{"formula": "Hf2 Nb1 O8 Ti1", "sg": "P1", "case": "neutral point defect v_Hf (site 2 of 2), calculated in a cell of 36 atoms", "xc": "PBEsol+U", "density of states N(E) averaged over approximately EF ± 0.4 eV [states/eV per atom]": 0.045, "spin polarization around the Fermi energy [%]": -27.07, "net spin magnetisation per cell [μ_B]": 0.963, "maximum local spin moment [μ_B]": 0.470}
{"formula": "Au1 Ca6 Pt5(001) surface", "sg": "Immm", "case": "film thickness 14.7 Å", "xc": "hybrid DFT (HSE06)", "calculated bandgap [eV]": 0.00}
{"formula": "Mg9LaY2", "sg": "C2/m", "case": "neutral Mg vacancy (site 2 of 3), 36-atom cell", "xc": "optB88-vdW", "density of states N(E) averaged over approximately EF ± 0.4 eV [states/eV per atom]": 0.871}
{"formula": "MoRu2", "case": "(0001) film, about 13 Å thick, with Ni for the outermost Ru", "xc": "WC", "density of states N(E) averaged over approximately EF ± 0.2 eV [states/eV per atom]": 0.893}